DFT results

Sc2CoRh in P4/mmm
functional: r2SCAN
Bader volume averaged over Sc sites: 10.4 Å³
Bader volume averaged over Co sites: 20.1 Å³
Bader volume averaged over Rh sites: 23.2 Å³